Compound & Space group & Case & Method & Remark & Result \\
\hline
a free-standing (101) film of 6 cation layers cut from tetragonal (P42/nmc) HfO2 & - & indexed on a 3.6 × 3.6 × 5.2 Å cell, 1×2 cell, bare & r2SCAN+rVV10 & not checked against measurements; it may have no barrier to the lower form; only metastable & average bond length of 2-fold coordinated surface O 2.04 Å; ⟨q$_{Bader}$⟩ of surface O_2c -1.28 e; average bond length of 3-fold coordinated surface O 2.19 Å; ⟨q$_{Bader}$⟩ of surface O_3c -1.34 e; average bond length of 4-fold coordinated surface O 2.20 Å; ⟨q$_{Bader}$⟩ of surface O_4c -1.34 e \\
Si-substituted Hf$_{0.5}$Zr$_{0.5}$O$_2$ with the tetragonal P42/nmc structure and an Si cation fraction of 6.25% & - & clamped to the polar phase's (001) plane at -2% biaxial strain, in its own lowest orientation, one quasi-random Hf15Zr15Si2O64 cell & r2SCAN+rVV10 & the tetragonal cell is distorted, and is tetragonal only on average & cell volume per cation 33.31 Å3; mean in-plane stress (tensile positive) -1.1 GPa \\
the gas-phase reaction ZnH(NHtBu) → ZnH(NH2) + Me2C=CH2 & - & - & ωB97M-V//PBE0-D3(BJ) & not checked against measurements & 298 K reaction enthalpy 60.3 kJ mol⁻¹; ΔG$_r$ at 298 K and 1 bar 9 kJ mol⁻¹; ΔG$_r$ at 500 K and 1 bar -27 kJ mol⁻¹; ΔG$_r$ at 700 K and 1 bar -62 kJ mol⁻¹ \\
Si & Fd-3m & cleavage through a sheet of Ga on Si sites in the (111) plane, 1.95 Ga per nm² or 1 per 4 primitive cells of the plane, neutral cell, cut between atomic planes 2.36 Å apart & DFT (r2SCAN) & - & largest site magnetic moment with the two halves pulled rigidly apart by 2.2 Å 0.24 μ_B; largest site magnetic moment with the two halves moved rigidly far apart 0.26 μ_B \\
polar orthorhombic (Pca21) Hf0.5Zr0.5O2 with Nb on 6.25% of the cation sites and N on 3.12% of the anion sites & - & stress-free, one quasi-random Hf15Zr15Nb2O62N2 cell & r2SCAN+rVV10 & - & effective coordination number of niobium 6.2; mean bond length around Nb 2.052 Å; effective coordination number of hafnium 6.8; mean bond length around Hf 2.134 Å; effective coordination number of zirconium 6.7; mean bond length around Zr 2.145 Å \\
dissociation step *RuH(PF$_2$) → *RuH + *PF$_2$ on the (0001) facet of Ru & - & - & r2SCAN+rVV10//rev-vdW-DF2 & this method puts whole depositions too far uphill & energy of reaction with all species adsorbed separately 0.08 eV \\
initially unpassivated, dimerized diamond (100) in the symmetric (2×1) structure, after adsorbing 7.9 hydrogen atoms per nm² & - & reaction H(g) → H(surface), 1.01 nm² cell & RPBE//r2SCAN+rVV10 & r2SCAN+rVV10 missed its lab check on metals; r2SCAN+rVV10's magnetism here may be an artefact & coverage-averaged reaction energy, 0 → this coverage -4.15 eV \\
wz-Al$_{0.75}$Sc$_{0.25}$N with a cation-site La concentration of 8.33% & - & (0001) film at 0% biaxial strain, one quasi-random Al32Sc12La4N48 cell & DFT (r2SCAN) & not checked against measurements & piezoelectrically stiffened longitudinal sound velocity along the c axis 8.45 km/s \\
4H polytype of SiC (P6₃mc) with arsenic substituted for 2.78% of its silicon atoms (1.3×10²¹ dopants per cm³) & - & periodic array of neutral dopants, site beside 4 C (quasi-cubic), at the undoped r2SCAN lattice, site symmetry 3m, no spin-orbit coupling & DFT (r2SCAN) & not checked against measurements; another form is close in energy, and other methods may prefer it & electron–dopant coupling strength (RMS matrix element × cell volume, Δk = 0.79 Å⁻¹, 0.40 eV from the CB edge) 23 eV Å³ \\
NH2NH adsorbed on Rh(111) precovered with 1.3 acac per nm² & - & 1.57 nm² cell, acac: acetylacetonate & RPBE//rev-vdW-DF2 & the same calculation in rev-vdW-DF2 missed its lab check on clean surfaces & formation energy (reference species: NH$_3$(g), H$_2$(g)) 1.46 eV \\
gas-phase insertion TiCpCl3 + SiH2 → Ti(SiH2Cl)CpCl2 & - & - & ωB97M-V//ωB97X-D3(BJ) & this method missed its lab check on transition metals' reaction enthalpies & ΔH$_r$(T = 298 K) -193.0 kJ mol⁻¹; free enthalpy of reaction Δ$_r$G at 100 °C and 1 bar -129.2 kJ mol⁻¹; free enthalpy of reaction Δ$_r$G at 200 °C and 1 bar -111.3 kJ mol⁻¹; free enthalpy of reaction Δ$_r$G at 300 °C and 1 bar -93.3 kJ mol⁻¹; free enthalpy of reaction Δ$_r$G at 400 °C and 1 bar -75.3 kJ mol⁻¹ \\
Br atom transfer from adsorbed Al(CH$_3$)BrCl to the Al-terminated Al$_3$Ti(110) surface, leaving Al(CH$_3$)Cl* & - & - & harmonic transition-state theory on rev-vdW-DF2 & this method missed its lab check on barriers & log₁₀ of the forward rate constant k$_f$ (s⁻¹) at 200 °C 11.2; log₁₀ of the forward rate constant k$_f$ (s⁻¹) at 300 °C 11.4; log₁₀ of the forward rate constant k$_f$ (s⁻¹) at 400 °C 11.6; log10(k$_{rev}$/s⁻¹) at 300 °C, per site at unit coverages 12.3; log10 of the reactive uptake coefficient per gas-surface collision at T = 300 °C 0.0 \\
amorphous InGaZnO4 of low density (5.53 g/cm³) & - & In atom (bonded to 5 O at 2.05 to 2.38 Å), defect-free, quenched sample 3 & r2SCAN with semicore states & such values missed their lab check, which had only other elements; a learned potential made the glass & C_Q (e²qQ/h) of ¹¹⁵In 167 MHz \\
La$_2$O$_3$(s) & P-3m1 & etch reaction 1/2 La2O3(s) + 3 HCOOH(g) → La(HCOO)3(g) + 1.5 H2O(g) & r2SCAN+rVV10 & - & ΔE$_{rxn}$ per atom removed (overall reaction) 0.16 eV \\
β-Si3N4(0001) with 6.0 NH2 and 6.0 NH per nm² & - & C atom (in C9H24HfN3; bonded to 3 H and C; one of 3 alike) of the adsorbed product of the step N-H* + Hf(NEtMe)4 → N-Hf(NEtMe)3* + HNEtMe, coverage 0.67 per nm² & r2SCAN ΔSCF on r2SCAN+rVV10 geometries & its lab check passed, but had no case like this; the product may have lower forms & C 1s BE (vs. E$_{vac}$ of the adsorbate-free surface, one-point calibration to experiment) 288.71 eV \\
H$_3$PO$_4$-assisted hydrolysis of the Si–O bond in Si(OH)$_3$-OSn(OH)$_3$ (tin silicate cluster model) in aqueous solution & - & 3 further explicit waters, etchant at 1 mol/L, associative path & ωB97M-V/C-PCM//B3LYP-D4 & this method missed its lab check; the change with temperature is unreliable; the metal has fewer neighbors than in many solids, so may react far more easily than its film; the metal may hold too few waters; forms with a further bridge, which can be much lower, were left out & log10 of the reaction rate per bond in 1/s from the Eyring equation at 80 °C with 1 M etchant 2.6; log10 of the reaction rate per bond in 1/s from the Eyring equation at 160 °C with 1 M etchant 4.4 \\
Ag4 cluster on Ti(0001) & - & unreacted with the surface & r2SCAN+rVV10 & this method missed its lab check; a larger cell may hold a lower, longer shape; the slab's magnetism may be an artefact & energy of the heaped or upright form less the flat-lying form 1.12 eV \\
SiH2(NHtBu)2 adsorbed on bare Mo(110) & - & coverage 0.65 per nm², intact & r2SCAN+rVV10 & at best metastable, as a reacted form is lower in r2SCAN+rVV10 & deformation energy of the substrate 0.32 eV; ΔE$_{def}$ of the adsorbate 2.19 eV; adsorbate-surface interaction energy E$_{int}$ at the adsorbed geometry -6.28 eV; nonlocal vdW term of the adsorption energy -1.01 eV \\
a-Ga$_2$O$_3$ & - & O atom (neighbours Ga at 1.90 Å (which has 4 O), Ga at 1.93 Å (5 O), Ga at 1.93 Å (4 O)), defect-free, quenched sample 2 & LAK ΔSCF on r2SCAN geometries & not checked against measurements; a learned potential made the glass & ΔBE(O 1s) relative to the O mean in the defect-free film 0.40 eV \\
an extra Ir atom in amorphous W2N & - & relaxed from the largest voids, mean over sites & DFT (r2SCAN) & a learned potential made the glass & Bader charge of Ir at the saddle point of the lowest-barrier hop -0.62 e; atoms-in-molecules (AIM) volume of Ir at the saddle of the easiest diffusion jump 19.8 Å3; magnetic moment of Ir at the easiest hop's saddle 0.0 μ_B; distance between Ir and the closest neighboring atom at the saddle point of the lowest-barrier jump 2.11 Å \\
orthorhombic TiSi$_2$ & Fddd & B at a vacancy trap on the Ti sublattice, B next to 4 Si and 2 Ti & DFT (r2SCAN) & - & d$_{min}$(B-Si) 1.99 Å; d$_{min}$(B-Ti) 2.48 Å; distance from B to the nearest occupied ideal Si lattice site 1.67 Å; d(B–nearest vacant Ti site) 2.6 Å \\
cubic PtAl$_2$ & Fm-3m & fluorite-type structure, in tension along [100], other stresses relaxed & DFT (r2SCAN) & past the first instability in r2SCAN & true stress σ at a tensile strain of 10% 8.22 GPa; true stress σ at a tensile strain of 12.5% 9.94 GPa; true stress σ at a tensile strain of 15% 12.0 GPa; true stress σ at a tensile strain of 17.5% 14.0 GPa; true stress σ at a tensile strain of 20% 16.3 GPa; true stress σ at a tensile strain of 22.5% 18.7 GPa \\
In-Gd co-doped wurtzite AlN with 4.17% In and 4.17% Gd on the cation sites & - & stress-free, one quasi-random Al44In2Gd2N48 cell, single domain & DFT (PBEsol) & not checked against measurements & elastic stiffness coefficient c11 (Voigt notation) 343 GPa; elastic stiffness coefficient c12 (Voigt notation) 134 GPa; elastic stiffness coefficient c13 (Voigt notation) 110 GPa; elastic stiffness coefficient c33 (Voigt notation) 326 GPa; elastic stiffness coefficient c44 (Voigt notation) 99 GPa \\
amorphous In-Ga-Zn oxide (In:Ga:Zn = 5:1:6) & - & O atom (bonded to 3 In; 2.36 Å from the defect) at interstitial H (charge -1; as a hydroxyl; nearest metals Zn at 2.4 Å, In at 2.6 Å, In at 2.8 Å, In at 2.9 Å and In at 3.1 Å) & DFT (r2SCAN) & not checked against measurements; a learned potential made the glass; metals trap two of the electrons, and in HSE06 such forms are almost never as stable as charge +1; includes a lasting rearrangement of the glass; without the cell's charged background, about 0.2 eV higher per unit of positive charge; with the core hole its sign may differ & O 1s binding energy shift without final-state effects, relative to the O average in the defect-free film -0.86 eV; initial-state ΔBE(O 1s) vs. the same atom without the defect -0.51 eV \\